DFT results

PBEsol run on Au2Ga2Sn (0001) surface (P63/mmc, hexagonal), 19.1 Å slab finished: theoretical band gap = 0.00 eV
HSE12s run on BaSr2In3, thin (101)-oriented layer, roughly 8 Å in thickness, a {310} face of the cubic parent, outermost indium substituted with thallium finished: theoretical band gap = 0.00 eV
optPBE-vdW run on Ti2V2ZnAlC2 (Imm2, orthorhombic) finished: theoretical band gap = 0.00 eV
HSE06 run on Ba5Ca (10-10) surface (P-62m, hexagonal), 12.8 Å slab finished: theoretical band gap = 0.00 eV
HSE12 run on Ca3Pd2Ga3Ge (P-62m, hexagonal) finished: theoretical band gap = 0.00 eV
PBEsol run on LaRuIrP2 (100) surface (P4/nmm, tetragonal), 4.2 Å slab finished: theoretical band gap = 0.00 eV
HSE06 run on KBa2BiO5 (Immm), (100) surface, 8.6 Å film finished: theoretical band gap = 2.88 eV
PBEsol run on Ba7SrPb2Te10 (Amm2, orthorhombic) finished: theoretical band gap = 1.25 eV
HSE06 run on Co4RhNiAl6 (Imm2, orthorhombic) finished: theoretical band gap = 0.00 eV
PBEsol run on TiVN (P3m1), (11-20) surface, 4.3 Å film finished: theoretical band gap = 0.00 eV
HSE06 run on Sc3Si (Pnma), (001) surface, 8.4 Å film finished: theoretical band gap = 0.00 eV
HSE06 run on La3Y2Au3, (001) film, about 11 Å thick (on the ordered crystal's own axes), with Sc for the outermost Y finished: theoretical band gap = 0.00 eV
HSE06 run on ScAl2 (P6/mmm, hexagonal) finished: theoretical band gap = 0.00 eV [experiment: ScAl2 (C15 (Cu2Mg type), Fd-3m): band gap 0 eV (a metal, no gap)]
CAM-B3LYP run on AuCuIn2Te4 (C2, monoclinic) finished: theoretical band gap = 2.85 eV
HSEsol run on KAgF6 (11-20) surface (R-3m, rhombohedral), 7.7 Å slab finished: theoretical band gap = 3.73 eV
BEEF-vdW run on TaNb5Ru6 (Immm), (010) surface, 10.3 Å film finished: theoretical band gap = 0.00 eV